Calculated properties

At the DFT (PBE) level, the (100) surface of CaMnBi₂ (space group P4/nmm, No. 129) (t_film = 9.1 Å) (remark: not the ground state) shows a DOS near EF (about ±0.2 eV) of 0.650 states/eV per atom, a spin polarisation of the electronic states near the Fermi level of 25.36 % and a maximum site-projected spin moment of 3.386 μ_B.
According to DFT-LDA, the (010) surface of IrPtSi₂ (space group Pmc2₁, No. 26) (t_film = 6.1 Å) has a DOS near EF (about ±0.2 eV) of 0.437 states/eV per atom.
At the DFT (PBEsol) level, the (0001) surface of hexagonal TaSi₂ (t_film = 6.6 Å) shows a DOS near EF (about ±0.2 eV) of 0.843 states/eV per atom.
According to DFT (PBEsol), the (010) surface of NbW₃Ti₂C₆ (space group C2/m, No. 12) (t_film = 4.6 Å) has a DOS near EF (about ±0.2 eV) of 0.512 states/eV per atom.
At the PBE+D3 level, diamond-cubic Ge (space group Fd3̄m, No. 227) (remark: doubtful) shows a DOS near EF (about ±0.2 eV) of 0.025 states/eV per atom.
At the DFT (PBE) level, the (11-20) surface of Si2CGe (space group P3m1) (5.2 Å film) shows a DOS near EF (about ±0.2 eV) of 0.459 states/eV per atom.
At the DFT (PBE) level, the (100) surface of TaNbN (space group P4/nmm) (7.9 Å film) shows a DOS near EF (about ±0.2 eV) of 0.726 states/eV per atom.
At the r2SCAN meta-GGA level, the (110) surface of Hf3C2N (space group I4/mmm) (4.6 Å film) shows a DOS near EF (about ±0.2 eV) of 0.247 states/eV per atom.
At the DFT-LDA level, the (11-20) surface of TaPbS2 (space group P63/mmc) (4.9 Å film) (remark: doubtful) shows a DOS near EF (about ±0.2 eV) of 0.418 states/eV per atom.
According to DFT (PBE), the (100) surface of rammelsbergite (NiAs₂) (space group Pnnm, No. 58) (t_film = 7.1 Å) has a DOS near EF (about ±0.2 eV) of 0.494 states/eV per atom.
According to DFT (PBEsol), the (112̄0) surface of L11 CoPt (t_film = 9.3 Å) has a DOS near EF (about ±0.2 eV) of 1.233 states/eV per atom, a spin polarisation of the electronic states near the Fermi level of -65.62 % and a maximum site-projected spin moment of 2.011 μ_B.
At the r2SCAN meta-GGA level, the (010) surface of Ba3Al2Si2 (space group Immm) (12.8 Å film) shows a DOS near EF (about ±0.2 eV) of 0.574 states/eV per atom.
At the DFT (PBEsol) level, the (11-20) surface of ZnSiP2 (space group P3m1) (5.6 Å film) (remark: doubtful) shows a DOS near EF (about ±0.2 eV) of 0.293 states/eV per atom.
According to r2SCAN meta-GGA, the (100) surface of TiNbO₄ (space group I4̄m2, No. 119) (t_film = 7.9 Å) (remark: doubtful) has a DOS near EF (about ±0.2 eV) of 0.224 states/eV per atom.
According to WC, the (100) surface of FeB-type TiSi (t_film = 13.1 Å) has a DOS near EF (about ±0.2 eV) of 0.552 states/eV per atom.
According to DFT (PBEsol), AgCuSn (space group I4/mmm, No. 139) has a DOS near EF (about ±0.2 eV) of 0.322 states/eV per atom.